DFT results

compound & case & functional & remark & result \\
\hline
gaseous SnH2(OMe) & name: dihydrido(methoxo)tin & binary-encounter-Bethe (BEB) theory on Hartree-Fock orbitals with an ωB97M-V threshold & not checked against measurements & maximum of the total ionization cross section σ_ion(E) for electron collisions 8.97 Å²; electron energy at the ionization cross section maximum 70 eV \\
gaseous N2F2 & name: difluorodiazene & binary-encounter-Bethe (BEB) theory on Hartree-Fock orbitals with an ωB97M-V threshold & - & maximum of the total ionization cross section σ_ion(E) for electron collisions 4.78 Å² \\
gaseous SnCpMe3 & name: (cyclopentadienyl)trimethyltin & binary-encounter-Bethe (BEB) theory on Hartree-Fock orbitals with an ωB97M-V threshold & not checked against measurements & maximum of the total ionization cross section σ_ion(E) for electron collisions 23.9 Å²; electron energy at the ionization cross section maximum 70 eV \\
gaseous WClBr3 & name: tribromochlorotungsten & binary-encounter-Bethe (BEB) theory on Hartree-Fock orbitals with an ωB97M-V threshold & not checked against measurements; Hartree-Fock's electronic state may differ from DFT's & maximum of the total ionization cross section σ_ion(E) for electron collisions 18.5 Å²; electron energy at the ionization cross section maximum 66 eV \\
gaseous OsBr2 & name: osmium dibromide & binary-encounter-Bethe (BEB) theory on Hartree-Fock orbitals with an ωB97M-V threshold & not checked against measurements; Hartree-Fock's electronic state may differ from DFT's & maximum of the total ionization cross section σ_ion(E) for electron collisions 12.4 Å²; electron energy at the ionization cross section maximum 65 eV \\
gaseous GeF(OH) & name: fluoro(hydroxo)germanium & binary-encounter-Bethe (BEB) theory on Hartree-Fock orbitals with an ωB97M-V threshold & not checked against measurements & maximum of the total ionization cross section σ_ion(E) for electron collisions 5.51 Å²; electron energy at the ionization cross section maximum 90 eV \\
gaseous C2F5 & name: pentafluoroethyl radical & binary-encounter-Bethe (BEB) theory on Hartree-Fock orbitals with an ωB97M-V threshold & - & maximum of the total ionization cross section σ_ion(E) for electron collisions 7.32 Å² \\
gaseous TeH(NCO) & name: hydrido(isocyanato)tellurium & binary-encounter-Bethe (BEB) theory on Hartree-Fock orbitals with an ωB97M-V threshold & not checked against measurements & maximum of the total ionization cross section σ_ion(E) for electron collisions 8.98 Å²; electron energy at the ionization cross section maximum 73 eV \\
gaseous BHMeCl & name: chloro(methyl)borane & binary-encounter-Bethe (BEB) theory on Hartree-Fock orbitals with an ωB97M-V threshold & not checked against measurements & maximum of the total ionization cross section σ_ion(E) for electron collisions 8.17 Å²; electron energy at the ionization cross section maximum 72 eV \\
gaseous SnH2(PMe3) & name: dihydrido(trimethylphosphine)tin & binary-encounter-Bethe (BEB) theory on Hartree-Fock orbitals with an ωB97M-V threshold & not checked against measurements & maximum of the total ionization cross section σ_ion(E) for electron collisions 17.6 Å²; electron energy at the ionization cross section maximum 62 eV \\
gaseous C3F3 & name: trifluoropropargyl radical & binary-encounter-Bethe (BEB) theory on Hartree-Fock orbitals with an ωB97M-V threshold & - & maximum of the total ionization cross section σ_ion(E) for electron collisions 7.32 Å² \\
gaseous GeHCl & name: chlorogermylene & binary-encounter-Bethe (BEB) theory on Hartree-Fock orbitals with an ωB97M-V threshold & - & maximum of the total ionization cross section σ_ion(E) for electron collisions 7.41 Å² \\